compound  space group  method  result
tetragonal Ba2RhN  P4/mmm  r2SCAN+rVV10  total magnetic moment per atom 0.12 Bohr magnetons per atom
triclinic C12H12N4S2  P-1  r2SCAN+rVV10  hull distance 189 meV/atom; E_coh 4.89 eV atom⁻¹; density ρ 1.51 g/cc